1. α-Ga2O3 [R-3c]: BLYP (remark: doubtful: it includes the strain energy of another functional's geometry) energy relative to the C2/m phase 56.30 meV per atom
2. orthorhombic WP2: optB86b-vdW (remark: doubtful: it includes the strain energy of another functional's geometry) energy relative to the C2/m phase -14.16 meV per atom
3. As2SeTe2 [R-3m]: MS2 (remark: doubtful: it includes the strain energy of another functional's geometry) energy relative to the C2/m phase -63.24 meV per atom
4. orthorhombic perovskite MgTiO3 [Pnma]: DFT (r2SCAN) energy relative to the C2/m phase -6.32 meV per atom